Calculated properties

| compound | symmetry | theory | electric field gradient (EFG) V$_{zz}$ at ruthenium nuclei [×10²¹ V/m²] | Ru quadrupolar asymmetry parameter η$_{Q}$ | size of the Ru NMR quadrupolar coupling C$_{Q}$ [MHz] | frequency of the uppermost Ru NQR line [MHz] |
|---|---|---|---|---|---|---|
| Ru1 Y2 Zn2 | C2/m | r²SCAN | -6.94 | 0.26 | 77.2 | 22.9 |